DFT results

With PBEsol on HSE06 geometries, we obtain for La on Hf's site next to interstitial Cu in monoclinic HfO2 (space group P21/c) (charge -1, spin 1/2, about C1 symmetry, nucleus: O with 4 Hf at 2.08 to 2.32 Å and 1 Cu at 2.23 Å, 2.23 Å from the atom with the most spin) (remark: this charge is never the stable one) a ¹⁷O A_iso of -54.3 MHz, an anisotropic part b of the ¹⁷O hyperfine interaction (A∥ = a_iso + 2b) of -11.5 MHz, a ¹⁷O quadrupole coupling constant of 1.45 MHz and an atomic spin population (Voronoi partitioning) of 0.084 electrons.
With PBEsol on HSE06 geometries, we obtain for Ga on Al's site next to interstitial Cu in alpha-Al2O3 (space group R-3c) (charge 0, spin 1/2, about C3 symmetry, nucleus: O with 3 Al at 1.80 to 1.90 Å and 1 Cu at 2.16 Å, 2.31 Å from the atom with the most spin, mean of 3 alike) (remark: this charge is never the stable one) a ¹⁷O A_iso of -135 MHz, an anisotropic part b of the ¹⁷O hyperfine interaction (A∥ = a_iso + 2b) of -16.6 MHz, a ¹⁷O quadrupole coupling constant of -1.77 MHz and an atomic spin population (Voronoi partitioning) of 0.110 electrons.